KNa2AgO2 (space group Pnnm), temperature: 300 by Boltzmann equation in PET-MAD, on a structure that the potential relaxed and DFT didn't => mean lattice thermal conductivity at 300 K by the Boltzmann equation in a learned potential 2.55 W/(m K), lattice thermal conductivity in its best direction at 300 K by the Boltzmann equation in a learned potential 2.98 W/(m K), lattice thermal conductivity in its worst direction at 300 K by the Boltzmann equation in a learned potential 2.03 W/(m K), ratio of the best direction's lattice thermal conductivity to the worst's at 300 K by the Boltzmann equation in a learned potential 1.47, mean lattice thermal conductivity with one isotope of each element at 300 K by the Boltzmann equation in a learned potential 2.56 W/(m K), mean width of the phonons, as a share of their frequency, at 300 K by the Boltzmann equation in a learned potential 3.3 %
HfF4 (space group I41/amd), temperature: 300 by Boltzmann equation in PET-MAD, on a structure that the potential relaxed and DFT didn't => mean lattice thermal conductivity at 300 K by the Boltzmann equation in a learned potential 3.35 W/(m K), lattice thermal conductivity in its best direction at 300 K by the Boltzmann equation in a learned potential 3.87 W/(m K), lattice thermal conductivity in its worst direction at 300 K by the Boltzmann equation in a learned potential 2.31 W/(m K), ratio of the best direction's lattice thermal conductivity to the worst's at 300 K by the Boltzmann equation in a learned potential 1.68, mean lattice thermal conductivity with one isotope of each element at 300 K by the Boltzmann equation in a learned potential 3.36 W/(m K), mean width of the phonons, as a share of their frequency, at 300 K by the Boltzmann equation in a learned potential 4.4 %
orthorhombic CaCl2 (space group Pnnm), temperature: 300 by Boltzmann equation in PET-MAD, on a structure that the potential relaxed and DFT didn't => mean lattice thermal conductivity at 300 K by the Boltzmann equation in a learned potential 2.07 W/(m K), lattice thermal conductivity in its best direction at 300 K by the Boltzmann equation in a learned potential 2.24 W/(m K), lattice thermal conductivity in its worst direction at 300 K by the Boltzmann equation in a learned potential 1.82 W/(m K), ratio of the best direction's lattice thermal conductivity to the worst's at 300 K by the Boltzmann equation in a learned potential 1.23, mean lattice thermal conductivity with one isotope of each element at 300 K by the Boltzmann equation in a learned potential 2.09 W/(m K), mean width of the phonons, as a share of their frequency, at 300 K by the Boltzmann equation in a learned potential 4.2 % [experiment: thermal conductivity 0.04 W/(cm K)]
AlBO3 (space group R-3c), temperature: 300 by Boltzmann equation in PET-MAD, on a structure that the potential relaxed and DFT didn't => mean lattice thermal conductivity at 300 K by the Boltzmann equation in a learned potential 40.59 W/(m K), lattice thermal conductivity in its best direction at 300 K by the Boltzmann equation in a learned potential 41.02 W/(m K), lattice thermal conductivity in its worst direction at 300 K by the Boltzmann equation in a learned potential 39.73 W/(m K), ratio of the best direction's lattice thermal conductivity to the worst's at 300 K by the Boltzmann equation in a learned potential 1.03, mean lattice thermal conductivity with one isotope of each element at 300 K by the Boltzmann equation in a learned potential 41.17 W/(m K), mean width of the phonons, as a share of their frequency, at 300 K by the Boltzmann equation in a learned potential 0.6 %
ScIn2Ga3O9 (space group P6_3cm), temperature: 300 by Boltzmann equation in PET-MAD, on a structure that the potential relaxed and DFT didn't => mean lattice thermal conductivity at 300 K by the Boltzmann equation in a learned potential 11.60 W/(m K), lattice thermal conductivity in its best direction at 300 K by the Boltzmann equation in a learned potential 13.91 W/(m K), lattice thermal conductivity in its worst direction at 300 K by the Boltzmann equation in a learned potential 10.45 W/(m K), ratio of the best direction's lattice thermal conductivity to the worst's at 300 K by the Boltzmann equation in a learned potential 1.33, mean lattice thermal conductivity with one isotope of each element at 300 K by the Boltzmann equation in a learned potential 11.85 W/(m K), mean width of the phonons, as a share of their frequency, at 300 K by the Boltzmann equation in a learned potential 1.6 %
K2PdAs2 (space group Cmcm), temperature: 300 by Boltzmann equation in PET-OMAD, on a structure that the potential relaxed and DFT didn't => mean lattice thermal conductivity at 300 K by the Boltzmann equation in a learned potential 0.57 W/(m K), lattice thermal conductivity in its best direction at 300 K by the Boltzmann equation in a learned potential 0.75 W/(m K), lattice thermal conductivity in its worst direction at 300 K by the Boltzmann equation in a learned potential 0.46 W/(m K), ratio of the best direction's lattice thermal conductivity to the worst's at 300 K by the Boltzmann equation in a learned potential 1.63, mean lattice thermal conductivity with one isotope of each element at 300 K by the Boltzmann equation in a learned potential 0.57 W/(m K), mean width of the phonons, as a share of their frequency, at 300 K by the Boltzmann equation in a learned potential 6.8 %
La2HgO4 (space group P-3m1), temperature: 300 by Boltzmann equation in PET-MAD (on a structure that the potential relaxed and DFT didn't) => mean lattice thermal conductivity at 300 K by the Boltzmann equation in a learned potential 6.20 W/(m K), lattice thermal conductivity in its best direction at 300 K by the Boltzmann equation in a learned potential 6.80 W/(m K), lattice thermal conductivity in its worst direction at 300 K by the Boltzmann equation in a learned potential 5.10 W/(m K), ratio of the best direction's lattice thermal conductivity to the worst's at 300 K by the Boltzmann equation in a learned potential 1.34, mean lattice thermal conductivity with one isotope of each element at 300 K by the Boltzmann equation in a learned potential 6.20 W/(m K), mean width of the phonons, as a share of their frequency, at 300 K by the Boltzmann equation in a learned potential 2.7 %
AgYF4 (space group I41/amd), temperature: 300 by Boltzmann equation in PET-MAD, on a structure that the potential relaxed and DFT didn't => mean lattice thermal conductivity at 300 K by the Boltzmann equation in a learned potential 2.53 W/(m K), lattice thermal conductivity in its best direction at 300 K by the Boltzmann equation in a learned potential 2.63 W/(m K), lattice thermal conductivity in its worst direction at 300 K by the Boltzmann equation in a learned potential 2.48 W/(m K), ratio of the best direction's lattice thermal conductivity to the worst's at 300 K by the Boltzmann equation in a learned potential 1.06, mean lattice thermal conductivity with one isotope of each element at 300 K by the Boltzmann equation in a learned potential 2.53 W/(m K), mean width of the phonons, as a share of their frequency, at 300 K by the Boltzmann equation in a learned potential 5.9 %
MgPtO3 (space group R-3), temperature: 300, grain: 20 by Boltzmann equation in PET-MAD, on a structure that the potential relaxed and DFT didn't => mean lattice thermal conductivity at 300 K by the Boltzmann equation in a learned potential 18.76 W/(m K), lattice thermal conductivity in its best direction at 300 K by the Boltzmann equation in a learned potential 21.74 W/(m K), lattice thermal conductivity in its worst direction at 300 K by the Boltzmann equation in a learned potential 12.81 W/(m K), ratio of the best direction's lattice thermal conductivity to the worst's at 300 K by the Boltzmann equation in a learned potential 1.70, mean lattice thermal conductivity with one isotope of each element at 300 K by the Boltzmann equation in a learned potential 18.94 W/(m K), mean width of the phonons, as a share of their frequency, at 300 K by the Boltzmann equation in a learned potential 1.0 %
KSiBS4 (space group I222), temperature: 300 by Boltzmann equation in PET-MAD, on a structure that the potential relaxed and DFT didn't => mean lattice thermal conductivity at 300 K by the Boltzmann equation in a learned potential 3.85 W/(m K), lattice thermal conductivity in its best direction at 300 K by the Boltzmann equation in a learned potential 9.87 W/(m K), lattice thermal conductivity in its worst direction at 300 K by the Boltzmann equation in a learned potential 0.79 W/(m K), ratio of the best direction's lattice thermal conductivity to the worst's at 300 K by the Boltzmann equation in a learned potential 12.46, mean lattice thermal conductivity with one isotope of each element at 300 K by the Boltzmann equation in a learned potential 3.98 W/(m K), mean width of the phonons, as a share of their frequency, at 300 K by the Boltzmann equation in a learned potential 3.0 %
SrCa2I6 (space group C2/m), temperature: 300 by Boltzmann equation in PET-MAD, on a structure that the potential relaxed and DFT didn't => mean lattice thermal conductivity at 300 K by the Boltzmann equation in a learned potential 0.57 W/(m K), lattice thermal conductivity in its best direction at 300 K by the Boltzmann equation in a learned potential 0.69 W/(m K), lattice thermal conductivity in its worst direction at 300 K by the Boltzmann equation in a learned potential 0.43 W/(m K), ratio of the best direction's lattice thermal conductivity to the worst's at 300 K by the Boltzmann equation in a learned potential 1.59, mean lattice thermal conductivity with one isotope of each element at 300 K by the Boltzmann equation in a learned potential 0.57 W/(m K), mean width of the phonons, as a share of their frequency, at 300 K by the Boltzmann equation in a learned potential 4.3 %
Pb2MgWO6 (space group Pmn21), temperature: 300 by Boltzmann equation in PET-MAD, on a structure that the potential relaxed and DFT didn't => mean lattice thermal conductivity at 300 K by the Boltzmann equation in a learned potential 1.37 W/(m K), lattice thermal conductivity in its best direction at 300 K by the Boltzmann equation in a learned potential 1.72 W/(m K), lattice thermal conductivity in its worst direction at 300 K by the Boltzmann equation in a learned potential 1.10 W/(m K), ratio of the best direction's lattice thermal conductivity to the worst's at 300 K by the Boltzmann equation in a learned potential 1.57, mean lattice thermal conductivity with one isotope of each element at 300 K by the Boltzmann equation in a learned potential 1.37 W/(m K), mean width of the phonons, as a share of their frequency, at 300 K by the Boltzmann equation in a learned potential 6.3 %
BaSiS3 (space group Pnma), temperature: 300 by Boltzmann equation in PET-MAD, on a structure that the potential relaxed and DFT didn't => mean lattice thermal conductivity at 300 K by the Boltzmann equation in a learned potential 1.43 W/(m K), lattice thermal conductivity in its best direction at 300 K by the Boltzmann equation in a learned potential 2.28 W/(m K), lattice thermal conductivity in its worst direction at 300 K by the Boltzmann equation in a learned potential 0.89 W/(m K), ratio of the best direction's lattice thermal conductivity to the worst's at 300 K by the Boltzmann equation in a learned potential 2.55, mean lattice thermal conductivity with one isotope of each element at 300 K by the Boltzmann equation in a learned potential 1.45 W/(m K), mean width of the phonons, as a share of their frequency, at 300 K by the Boltzmann equation in a learned potential 3.6 %
LuSF (space group P4/nmm), temperature: 300 by Boltzmann equation in PET-MAD, on a structure that the potential relaxed and DFT didn't => mean lattice thermal conductivity at 300 K by the Boltzmann equation in a learned potential 4.72 W/(m K), lattice thermal conductivity in its best direction at 300 K by the Boltzmann equation in a learned potential 5.40 W/(m K), lattice thermal conductivity in its worst direction at 300 K by the Boltzmann equation in a learned potential 3.35 W/(m K), ratio of the best direction's lattice thermal conductivity to the worst's at 300 K by the Boltzmann equation in a learned potential 1.61, mean lattice thermal conductivity with one isotope of each element at 300 K by the Boltzmann equation in a learned potential 4.72 W/(m K), mean width of the phonons, as a share of their frequency, at 300 K by the Boltzmann equation in a learned potential 2.8 %
1T-HfSe2, temperature: 300 by Boltzmann equation in PET-OMAD (on a structure that the potential relaxed and DFT didn't) => mean lattice thermal conductivity at 300 K by the Boltzmann equation in a learned potential 5.30 W/(m K), lattice thermal conductivity in its best direction at 300 K by the Boltzmann equation in a learned potential 7.60 W/(m K), lattice thermal conductivity in its worst direction at 300 K by the Boltzmann equation in a learned potential 0.80 W/(m K), ratio of the best direction's lattice thermal conductivity to the worst's at 300 K by the Boltzmann equation in a learned potential 9.43, mean lattice thermal conductivity with one isotope of each element at 300 K by the Boltzmann equation in a learned potential 5.40 W/(m K), mean width of the phonons, as a share of their frequency, at 300 K by the Boltzmann equation in a learned potential 3.4 %
Sr3Co(CN)3 (space group P6_3/m), temperature: 300 by Boltzmann equation in PET-OMat, on a structure that the potential relaxed and DFT didn't => mean lattice thermal conductivity at 300 K by the Boltzmann equation in a learned potential 1.33 W/(m K), lattice thermal conductivity in its best direction at 300 K by the Boltzmann equation in a learned potential 1.74 W/(m K), lattice thermal conductivity in its worst direction at 300 K by the Boltzmann equation in a learned potential 1.12 W/(m K), ratio of the best direction's lattice thermal conductivity to the worst's at 300 K by the Boltzmann equation in a learned potential 1.55, mean lattice thermal conductivity with one isotope of each element at 300 K by the Boltzmann equation in a learned potential 1.34 W/(m K), mean width of the phonons, as a share of their frequency, at 300 K by the Boltzmann equation in a learned potential 6.9 %
CuBe2BS4 (space group I-42m), temperature: 300 by Boltzmann equation in PET-MAD, on a structure that the potential relaxed and DFT didn't => mean lattice thermal conductivity at 300 K by the Boltzmann equation in a learned potential 18.76 W/(m K), lattice thermal conductivity in its best direction at 300 K by the Boltzmann equation in a learned potential 18.92 W/(m K), lattice thermal conductivity in its worst direction at 300 K by the Boltzmann equation in a learned potential 18.67 W/(m K), ratio of the best direction's lattice thermal conductivity to the worst's at 300 K by the Boltzmann equation in a learned potential 1.01, mean lattice thermal conductivity with one isotope of each element at 300 K by the Boltzmann equation in a learned potential 19.15 W/(m K), mean width of the phonons, as a share of their frequency, at 300 K by the Boltzmann equation in a learned potential 0.9 %
PdP8 (space group C2/m), temperature: 300 by Boltzmann equation in PET-MAD, on a structure that the potential relaxed and DFT didn't => mean lattice thermal conductivity at 300 K by the Boltzmann equation in a learned potential 12.80 W/(m K), mean lattice thermal conductivity with one isotope of each element at 300 K by the Boltzmann equation in a learned potential 12.96 W/(m K), mean width of the phonons, as a share of their frequency, at 300 K by the Boltzmann equation in a learned potential 0.7 %, share of the lattice thermal conductivity that is tunnelling between modes at 300 K by the Boltzmann equation in a learned potential 1 %, share of the heat-carrying phonons' scattering that is by four-phonon collisions at 300 K by the Boltzmann equation in a learned potential 7 %, free path beyond which half of the heat is carried at 300 K by the Boltzmann equation in a learned potential 45.0 nm
RbScO2 (space group Pna2_1), temperature: 300 by Boltzmann equation in PET-MAD, on a structure that the potential relaxed and DFT didn't => mean lattice thermal conductivity at 300 K by the Boltzmann equation in a learned potential 1.45 W/(m K), lattice thermal conductivity in its best direction at 300 K by the Boltzmann equation in a learned potential 1.62 W/(m K), lattice thermal conductivity in its worst direction at 300 K by the Boltzmann equation in a learned potential 1.32 W/(m K), ratio of the best direction's lattice thermal conductivity to the worst's at 300 K by the Boltzmann equation in a learned potential 1.22, mean lattice thermal conductivity with one isotope of each element at 300 K by the Boltzmann equation in a learned potential 1.45 W/(m K), mean width of the phonons, as a share of their frequency, at 300 K by the Boltzmann equation in a learned potential 6.8 %
LiAlSi2S6 (space group Cc), temperature: 300 by Boltzmann equation in PET-MAD, on a structure that the potential relaxed and DFT didn't => mean lattice thermal conductivity at 300 K by the Boltzmann equation in a learned potential 1.35 W/(m K), lattice thermal conductivity in its best direction at 300 K by the Boltzmann equation in a learned potential 1.78 W/(m K), lattice thermal conductivity in its worst direction at 300 K by the Boltzmann equation in a learned potential 0.85 W/(m K), ratio of the best direction's lattice thermal conductivity to the worst's at 300 K by the Boltzmann equation in a learned potential 2.09, mean lattice thermal conductivity with one isotope of each element at 300 K by the Boltzmann equation in a learned potential 1.36 W/(m K), mean width of the phonons, as a share of their frequency, at 300 K by the Boltzmann equation in a learned potential 3.6 %
LiCu2VS4 (space group Fmm2), temperature: 300 by Boltzmann equation in PET-MAD, on a structure that the potential relaxed and DFT didn't => mean lattice thermal conductivity at 300 K by the Boltzmann equation in a learned potential 5.87 W/(m K), mean lattice thermal conductivity with one isotope of each element at 300 K by the Boltzmann equation in a learned potential 5.91 W/(m K), mean width of the phonons, as a share of their frequency, at 300 K by the Boltzmann equation in a learned potential 2.1 %, share of the lattice thermal conductivity that is tunnelling between modes at 300 K by the Boltzmann equation in a learned potential 3 %, share of the heat-carrying phonons' scattering that is by four-phonon collisions at 300 K by the Boltzmann equation in a learned potential 14 %, free path beyond which half of the heat is carried at 300 K by the Boltzmann equation in a learned potential 44.5 nm
BaZn7S8 (space group I-4m2), temperature: 300 by Boltzmann equation in PET-MAD, on a structure that the potential relaxed and DFT didn't => mean lattice thermal conductivity at 300 K by the Boltzmann equation in a learned potential 6.42 W/(m K), mean lattice thermal conductivity with one isotope of each element at 300 K by the Boltzmann equation in a learned potential 6.67 W/(m K), mean width of the phonons, as a share of their frequency, at 300 K by the Boltzmann equation in a learned potential 1.9 %, share of the lattice thermal conductivity that is tunnelling between modes at 300 K by the Boltzmann equation in a learned potential 4 %, share of the heat-carrying phonons' scattering that is by four-phonon collisions at 300 K by the Boltzmann equation in a learned potential 9 %, free path beyond which half of the heat is carried at 300 K by the Boltzmann equation in a learned potential 56.5 nm
Tl2Cu2Sn3Se8 (space group C2/m), temperature: 300 by Boltzmann equation in PET-MAD, on a structure that the potential relaxed and DFT didn't => mean lattice thermal conductivity at 300 K by the Boltzmann equation in a learned potential 0.57 W/(m K), lattice thermal conductivity in its best direction at 300 K by the Boltzmann equation in a learned potential 0.85 W/(m K), lattice thermal conductivity in its worst direction at 300 K by the Boltzmann equation in a learned potential 0.18 W/(m K), ratio of the best direction's lattice thermal conductivity to the worst's at 300 K by the Boltzmann equation in a learned potential 4.66, mean lattice thermal conductivity with one isotope of each element at 300 K by the Boltzmann equation in a learned potential 0.58 W/(m K), mean width of the phonons, as a share of their frequency, at 300 K by the Boltzmann equation in a learned potential 4.8 %
SrTe2 (space group I4/mcm), temperature: 300 by Boltzmann equation in PET-MAD (on a structure that the potential relaxed and DFT didn't) => mean lattice thermal conductivity at 300 K by the Boltzmann equation in a learned potential 2.00 W/(m K), lattice thermal conductivity in its best direction at 300 K by the Boltzmann equation in a learned potential 2.20 W/(m K), lattice thermal conductivity in its worst direction at 300 K by the Boltzmann equation in a learned potential 1.80 W/(m K), ratio of the best direction's lattice thermal conductivity to the worst's at 300 K by the Boltzmann equation in a learned potential 1.19, mean lattice thermal conductivity with one isotope of each element at 300 K by the Boltzmann equation in a learned potential 2.10 W/(m K), mean width of the phonons, as a share of their frequency, at 300 K by the Boltzmann equation in a learned potential 2.1 %